Simulation summary

the 180° domain wall on (010) in polar orthorhombic (Pca21) Hf0.5Zr0.5O2 (with the tetragonal pattern reversed and the polar layers in register, which is locally Pbca, cations ordered in planes that alternate along c, at -3% biaxial strain across the polar axis) was studied in r2SCAN+rVV10, where its average bond length of Hf in the domain interior equals 2.118 Å, its average bond length of Zr in the domain interior equals 2.134 Å, its Hf mean bond length (domain wall) equals 2.117 Å, its Zr mean bond length (domain wall) equals 2.132 Å, its d_mean(Hf) at the domain-wall-motion transition state equals 2.105 Å and its d_mean(Zr) at the domain-wall-motion transition state equals 2.120 Å.

the 180-degree domain wall lying in (010) in ferroelectric Pca21 HfO2 (with the tetragonal pattern reversed and the polar layers in register, which is locally Pbca, strained across the polar axis by 0% along a and +1.5% along b) was studied in r2SCAN+rVV10, where its average bond length of Hf in the domain interior equals 2.150 Å, its Hf mean bond length (domain wall) equals 2.148 Å and its d_mean(Hf) at the domain-wall-motion transition state equals 2.177 Å.